First-principles data

α-SnO (#129), substitutional La impurity at the Sn site / DD-RSH-CAM / shortest La–O bond length, q = +1: 2.33 Å / La dopant offset from the lattice site at q = +1: 0.07 Å
YAG (Y3Al5O12) (Ia-3d), La on Al's site, on the 16a site with 6 O neighbours at a mean 1.92 Å / HSE06 (remark: this charge state isn't settled) / shortest La–O bond length, q = -1: 2.29 Å / La dopant offset from the lattice site at q = -1: 0.08 Å
beta-Ga2O3 (C2/m), La on Ga's site, on the 4i site with 6 O neighbours at a mean 2.00 Å / r2SCAN (remark: this charge state isn't settled) / shortest La–O bond length, q = +1: 2.24 Å / La dopant offset from the lattice site at q = +1: 0.41 Å
ferroelectric LiTaO3 (R3c), La on Ta's site / r2SCAN / shortest La–O bond length, q = -2: 2.24 Å / La dopant offset from the lattice site at q = -2: 0.21 Å
tausonite (SrTiO<sub>3</sub>), substitutional La impurity at the Ti site / DD-RSH-CAM / shortest La–O bond length, q = +1: 2.23 Å / La dopant offset from the lattice site at q = +1: 0.39 Å / shortest La–O bond length, q = -1: 2.23 Å / La dopant offset from the lattice site at q = -1: 0.02 Å
rhombohedral YOF (#166), substitutional La impurity at the Y site / r2SCAN (remark: this charge state isn't settled) / shortest La–O bond length, q = -2: 2.36 Å / La dopant offset from the lattice site at q = -2: 0.12 Å
t-HfO<sub>2</sub>, substitutional La impurity at the Hf site / DD-RSH-CAM (remark: this charge state isn't settled) / shortest La–O bond length, q = +1: 2.31 Å / La dopant offset from the lattice site at q = +1: 0.04 Å / shortest La–O bond length, q = -1: 2.34 Å / La dopant offset from the lattice site at q = -1: 0.02 Å / shortest La–O bond length, q = -2: 2.35 Å / La dopant offset from the lattice site at q = -2: 0.07 Å
Pb<sub>2</sub>ZrTiO<sub>6</sub> (#160), substitutional La impurity at the Zr site / DD-RSH-CAM (remark: this charge state isn't settled) / shortest La–O bond length, q = +3: 2.23 Å / La dopant offset from the lattice site at q = +3: 0.24 Å / shortest La–O bond length, q = -1: 2.23 Å / La dopant offset from the lattice site at q = -1: 0.08 Å